Simulation summary

Cu2IrHf3(10-11) surface [P-3m1] by r2SCAN → surface energy 1.9 J/m²
IrCo2 [Cm] by r2SCAN → net moment 1.4 μB per atom
V3AsN [Cmcm] by r2SCAN → shear modulus 81 GPa, Young's modulus 207 GPa
HgP [C2/m] by rev-vdW-DF2 → density 7.99 g/cm³, energy above competing phases 129 meV/atom
stannite Cu2HgSnSe4 [I-42m] by r²SCAN+rVV10 → elongation of the equilibrium shape 1, flatness of the equilibrium shape 1.18, share of the equilibrium shape on its main form of face 31 %, mean surface energy of the equilibrium shape 0.49 J/m², formation energy of a 5 nm particle -0.226 eV per atom, sphericity of the equilibrium shape 0.95
Nd63La [Fm-3m] by r2SCAN (remark: 4f moments left out) → net moment 0.0 μB per atom
Sr8As5Te [I-4], (001) surface by r²SCAN+rVV10 → surface energy 0.8 J/m²
Zr2YN3 [I4/mmm], point defect O_i by r2SCAN → binding energy of one added O atom 1.68 eV, volume that one added O atom takes up 12.5 Å³, change of the cell's net moment with one O atom added 0.00 μB
ReIn8Cd7Cs8F48 [Cm] by r2SCAN (remark: the magnetic order is undecided) → net moment 0.0 μB per atom
Zr6PrSb7O24 [P1] by r2SCAN → bulk modulus 74 GPa
BiGa24Nb7 [P4/mmm] by r2SCAN → volume 16 Å³ per atom
Fe4YGe2 [Pnnm] by r²SCAN+rVV10 → volume 15 Å³ per atom
FeRbCl4 [Pnma] by r²SCAN+U+rVV10 → largest atomic moment 3.90 μB, magnetisation 0.00 T, lead of parallel spins over the best other order -7 meV per magnetic atom
CuLa2Si2 [C2/m] by r2SCAN → mean surface energy of the equilibrium shape 0.87 J/m², share of the equilibrium shape on its main form of face 36 %, flatness of the equilibrium shape 1.556, elongation of the equilibrium shape 1.05, sphericity of the equilibrium shape 0.89, formation energy of a 5 nm particle -0.493 eV per atom
LiScGeO4 [Pnma], neutral O vacancy by r²SCAN with the RPA's correction → energy of a vacancy of O with the RPA's correction 3.90 eV
Al16BiSb15O48 [R3] by optB86b-vdW → energy of formation -2.3 eV per atom